First-principles data

## CuAl2 in I4/mcm, interstitial S, θ phase structure, 96-site supercell
r2SCAN results
remark: not checked against measurements; the lone S has another site of nearly the same energy
site-preference energy vs. off-center S in an Al vacancy, Al-rich limit: 0.04 eV
site-preference energy vs. off-center S in an Cu vacancy, Al-rich limit: 0.75 eV